Calculated properties

Formula; Symmetry; Case; Theory; Remark; Result
alpha-Al₂O₃; -; (C_O + Zn_Al) complex, most stable geometry for each charge state; DD-r2SCAN; not checked against measurements; "relaxation volume (charge +1, Fermi level at the valence band top) 8.6 Å³; relaxation volume (charge +1, Fermi level at the conduction band bottom) 16.7 Å³; slope of the formation energy with tensile biaxial strain in the (001) plane (charge +1, Fermi level at the valence band top) -242 meV/%; slope of the formation energy with tensile strain under uniaxial stress along [100] (charge +1, Fermi level at the valence band top, minimum over orientations) -206 meV/%; slope of the formation energy with tensile strain under uniaxial stress along [100] (charge +1, Fermi level at the valence band top, maximum over orientations) -5 meV/%"
Ta interstitial in a-Si₃N₄; -; charge state q = +2, lowest-energy site per supercell, averaged over supercells; DFT (r2SCAN); "a learned potential made the glass; the guest binds to a flaw of the glass in some cells"; "Bader charge of Ta 2.00 e; net spin moment 1 μB"
the aqueous conversion of [Cd(C2H4NO2)2(H2O)2] (distorted octahedral, singlet, ligand bound by 2 amine N and 2 carboxyl O) to [Cd(C2H4NO2)2(H2O)] (trigonal bipyramidal, singlet, ligand bound by 2 amine N and 2 carboxyl O); -; "balanced by liquid water; ligand, in any protonation state: glycinate"; r2SCAN-D4/SMD//B3LYP-D4 with no outer waters; not checked against measurements; standard Gibbs energy change at 25 °C 5.0 kJ/mol
reactant-side complex (gas-phase insertion, SiH₃N(CH₃)₂ + GeH₂ → CH₃N(CH₃)SiH₂GeH₃); -; spin multiplicity 1; ωB97X-D3(BJ); -; "entropy at 298 K and 1 bar relative to the separated reactants -165.6 J/(mol K); N-Ge distance (additional bond between the two reactants) 2.14 Å; N-Ge Mayer bond order (additional bond between the two reactants) 0.47; total Hirshfeld charge on the first reactant's atoms 0.24 e"
β-Si3N4(0001) with 6.0 NH2 and 6.0 NH per nm²; -; "reaction N-SiH2(NEt2)* + NH2 → N-SiH(NH2)(NEt2)* + H (ligand's substitution by a radical; following N-H* + SiH2(NEt2)2 → N-SiH2(NEt2)* + HNEt2; the grafted Si is bonded to one NH of the surface), 1.50 nm² cell"; HSE06-D3(BJ)//r2SCAN+rVV10 with a CCSD(T) cluster correction; "not checked against measurements; a barrierless path may exist; a higher saddle may lie on the way; a lower path may exist"; "transition-state energy (relative to the separated reactants) 0.20 eV; reverse barrier (from the adsorbed products) 0.97 eV"
amorphous In-Ga oxide (In:Ga = 1:5); -; "O atom (of a hydroxyl; neighbours Ga at 1.91 Å (which has 5 O), Ga at 1.96 Å (5 O); H at 0.986 Å; 0.99 Å from the defect) at interstitial H (charge -1; as a hydroxyl; nearest metals Ga at 2.4 Å, Ga at 2.5 Å, Ga at 2.5 Å, Ga at 2.7 Å and Ga at 2.8 Å)"; r2SCAN ΔSCF; "a learned potential made the glass; metals trap two of the electrons, and in HSE06 such forms are almost never as stable as charge +1; without the cell's charged background, about 0.2 eV higher per unit of positive charge"; core-level O 1s binding-energy shift (relative to its element's mean in the defect-free film) 1.26 eV
orthorhombic (Pca2_1) ZrO₂(001) ferroelectric capacitor with Mo(110) electrodes at zero bias; -; 8 cation planes thick, bcc Mo strained to fit the film, abrupt single-domain model, polarization counted from cubic fluorite, with 1/2 O removed and 1/2 F added for each outermost cation at its top interface, polarized away from the top interface; LDA on r2SCAN+rVV10 geometries; not checked against measurements; shift of the top interface's electron barrier from the stoichiometric interface's -0.01 eV
vacancy-compensated Ga-doped Pca2₁ Hf₀.₂₅Zr₀.₇₅O₂, Ga on 6.25% of cation sites and vacancies on 1.56% of O sites; -; 0 GPa, Zr₂₃Hf₇Ga₂O₆₃ quasirandom supercell, single configuration; DFT (r2SCAN); -; "mean static permittivity (at fixed strain) 27.4; static permittivity along the long axis a (at fixed strain) 21.1; static permittivity along b (at fixed strain) 28.0; static permittivity along the polar axis c (at fixed strain) 33.1"
Mo substituting for Al at the (211) twin boundary in θ-CuAl2; -; one solute atom per 0.74 nm²; DFT-PBEsol; not checked against measurements; segregation energy from a substitutional site in bulk CuAl2 (negative if bound) (most stable site) -0.87 eV
amorphous In-Ga-Zn-O (In:Ga:Zn = 10:1:1); -; "O atom (bonded to 4 In; 2.60 Å from the defect) at an O vacancy holding one H (charge +1; as H on metal; the missing O was bonded to 4 In; nearest metals In at 2.1 Å, In at 2.1 Å, In at 2.5 Å, In at 2.9 Å and Zn at 3.7 Å)"; LAK on r2SCAN geometries; "such values missed their lab check; a learned potential made the glass"; quadrupole coupling C_Q of ¹⁷O 1.80 MHz
As-segregated Cu(111)/Ru(0001) coincidence interface; -; areal solute density 1/0.72 nm⁻², commensurate 13:12 surface cells, θ = 16.1°, ε(Ru) = -2.7%, -2.7%; DFT (r2SCAN); "not checked against measurements; an idealized interface, with no sites tried inside the Ru; the conductor would break within itself first"; free-surface segregation energy from a substitutional site in bulk Cu (negative if bound) (solute on the Cu fracture surface) -1.30 eV
gaseous TaHCp2Cl2; -; -; ωB97X-D3(BJ); -; dipole moment 7.35 D
gallium zinc oxide (amorphous, 1 Ga per 2 Zn); -; "Ga atom (bonded to 5 O; 3.07 Å from the defect) at an O vacancy holding two H (charge +2; as one H on metal and a hydroxyl; the missing O was bonded to 4 Zn; nearest metals Zn at 1.8 Å, Zn at 1.9 Å, Zn at 2.1 Å, Zn at 2.4 Å and Zn at 3.4 Å)"; DFT (r2SCAN); "such values missed their lab check; a learned potential made the glass; the sign means little, as η is near 1"; "quadrupole coupling C_Q of ⁷¹Ga 20.9 MHz; field-gradient asymmetry η 0.96"
monoclinic HfO₂; -; (N_O + Sr_Hf) complex, q = -1, 3-fold coordinated O site, host O–Hf bond lengths 2.04–2.14 Å; DFT (r2SCAN); -; "Bader charge of Hf (one atom 2.4 Å from the defect's centre) 2.55 e; Bader charge of O (one atom 2.5 Å from the defect's centre) -1.28 e; Bader charge of Hf (one atom 2.6 Å from the defect's centre) 2.56 e; Bader charge of O (mean over 2 atoms 2.7 Å from the defect's centre, the lower in value of 2 sorts there) -1.31 e; Bader charge of O (one atom 2.7 Å from the defect's centre, the higher in value of 2 sorts there) -0.96 e; Bader charge of O (mean over 2 atoms 3.0 Å from the defect's centre) -1.33 e"
bare (-111)-oriented monoclinic ZrO₂ surface; -; ordered monolayer of the phosphonic acid C12H11O3P (R-PO(OH)2 → RPO3H* + H*, R = biphenyl-4-yl, H* on a surface anion); rev-vdW-DF2; "this kind of calculation missed its lab check; at one density or more, a proton has passed between the heads, so the equation gives their average form; at one density or more, protons moved, so the layer isn't quite the equation's product"; packing density with the lowest energy per molecule (out of 2.25 and 4.51) 2.25 molecules/nm²
hexagonal ZnO; P6₃mc; wurtzite, equibiaxial tensile strain in the (11-20) plane, out-of-plane stress relaxed; HSE06 on r2SCAN geometries; not checked against measurements; ideal biaxial strength (estimated at r2SCAN's peak strain) 23.8 GPa